monoclinic Co$_5$Cr (#8), (010) surface, t$_{film}$ = 7.4 Å; DFT (PBEsol) (remark: doubtful: the cells may be in different spin or electronic states, so their differences needn't come from the stated change); surface energy γ 3.18 J/m²
La3NiIn3Ge2 (P-62m), (10-10) surface, 19.4 Å film; r2SCAN meta-GGA; surface energy γ 0.84 J/m²
monoclinic Mn$_2$V$_6$Ti (#12), (100) surface, t$_{film}$ = 13.2 Å; HSE06 hybrid DFT (remark: doubtful: it includes the strain energy of another functional's geometry); surface energy γ 3.39 J/m²
tetragonal IrMo (#123), (110) surface, t$_{film}$ = 3.9 Å; DFT (PBEsol); surface energy γ 3.36 J/m²
orthorhombic AlNiCa (#57), (010) surface, t$_{film}$ = 3.7 Å; SevenNet-l3i5 (machine-learned potential); surface energy γ 1.23 J/m²
tetragonal CdBaAsF (#129), (100) surface, t$_{film}$ = 13.1 Å; DFT-LDA (remark: doubtful: it includes the strain energy of another functional's geometry); surface energy γ 0.76 J/m²
rhombohedral Ni$_4$Co$_2$Fe (#160), (11-20) surface, t$_{film}$ = 3.7 Å; EAM (force field); surface energy γ 2.10 J/m²
tetragonal Zn$_2$IrMg (#139), (100) surface, t$_{film}$ = 7.6 Å; DFT (PBEsol); surface energy γ 1.60 J/m²
SrLaCuSe3 (P21/m), (010) surface, 10.3 Å film; HSE06 hybrid DFT; surface energy γ 0.68 J/m²
rhombohedral CuAg$_4$S$_2$ (#166), (0001) surface, t$_{film}$ = 14.2 Å; vdW-DF3-opt2 (remark: doubtful: it includes the strain energy of another functional's geometry); surface energy γ 0.31 J/m²
β-Cu$_4$Ti, (001) surface, t$_{film}$ = 12.8 Å; vdW-DF-cx (remark: doubtful: it includes the strain energy of another functional's geometry); surface energy γ 2.56 J/m²
triclinic copper(II) tungstate (#2), (110) surface, t$_{film}$ = 3.4 Å; DFT (PBEsol) (remark: not the ground state); surface energy γ 0.40 J/m²
trigonal Ti$_2$WSiC$_4$ (#156), (11-20) surface, t$_{film}$ = 4.8 Å; r2SCAN meta-GGA; surface energy γ 1.99 J/m²
Pt3Ni4 (Immm), (010) surface, 7.1 Å film; WC (remark: doubtful: it includes the strain energy of another functional's geometry); surface energy γ 2.72 J/m²
monoclinic Bi$_2$ZnF$_8$ (#12), (010) surface, t$_{film}$ = 3.7 Å; r2SCAN meta-GGA; surface energy γ 0.41 J/m²
orthorhombic perovskite yttrium indium oxide, (100) surface, t$_{film}$ = 8.7 Å; HSE06 hybrid DFT; surface energy γ 1.31 J/m²
hexagonal cobalt (#191), (10-11) surface, t$_{film}$ = 9.8 Å; MEAM (force field) (remark: doubtful); surface energy γ 1.87 J/m² [experiment: Co (phase not stated): mean surface energy = 2.282 J/m² (high temperature, printed temperature unit doubtful)]
orthorhombic AlHf$_2$Si$_2$ (#71), (100) surface, t$_{film}$ = 7.7 Å; PET-OMat-S (machine-learned potential); surface energy γ 1.67 J/m²
KCuTe (P63/mmc), (11-20) surface, 8.8 Å film; PET-OMat-S+D3(BJ) (machine-learned potential); surface energy γ 0.54 J/m²
orthorhombic Pt$_2$Mo (#71), (100) surface, t$_{film}$ = 8.2 Å; HSE06 hybrid DFT (remark: doubtful: it includes the strain energy of another functional's geometry); surface energy γ 2.59 J/m²
tetragonal ScCaSe$_2$ (#129), (100) surface, t$_{film}$ = 6.0 Å; vdW-DF-cx (remark: doubtful: it includes the strain energy of another functional's geometry); surface energy γ 1.08 J/m²
orthorhombic In$_3$Ir (#62), (110) surface, t$_{film}$ = 11.1 Å; DFT (PBEsol); surface energy γ 0.96 J/m²
tetragonal ZrHf$_4$C$_5$ (#87), (100) surface, t$_{film}$ = 14.6 Å; HSE06 hybrid DFT (remark: doubtful: it includes the strain energy of another functional's geometry); surface energy γ 2.55 J/m²
orthorhombic Bi$_2$La$_3$Te (#71), (100) surface, t$_{film}$ = 9.2 Å; DFT (PBEsol); surface energy γ 0.94 J/m²
tetragonal Sn$_4$Pd (#125), (100) surface, t$_{film}$ = 12.9 Å; r2SCAN meta-GGA; surface energy γ 0.66 J/m²
tetragonal Co$_2$Fe$_6$N (#139), (101) surface, t$_{film}$ = 12.3 Å; HSE06 hybrid DFT (remark: doubtful: it includes the strain energy of another functional's geometry); surface energy γ 2.10 J/m²
tetragonal Ni$_4$Cr (#87), (001) surface, t$_{film}$ = 3.4 Å; DFT (PBEsol); surface energy γ 2.79 J/m²
tetragonal GaNbZr (#139), (100) surface, t$_{film}$ = 9.6 Å; HSE12s (remark: doubtful: it includes the strain energy of another functional's geometry); surface energy γ 2.32 J/m²
tetragonal InMg$_2$NaSe$_4$ (#121), (100) surface, t$_{film}$ = 12.5 Å; r2SCAN meta-GGA; surface energy γ 0.63 J/m²
orthorhombic PbBa$_2$ (#62), (001) surface, t$_{film}$ = 5.3 Å; r2SCAN+rVV10; surface energy γ 0.59 J/m²
BaHfSe3 (Cmcm), (110) surface, 10.0 Å film; HISS+SOC (remark: doubtful: it includes the strain energy of another functional's geometry); surface energy γ 0.31 J/m²
cubic AgPdSc$_2$ (#225), (110) surface, t$_{film}$ = 4.7 Å; r2SCAN+rVV10+SOC; surface energy γ 1.37 J/m²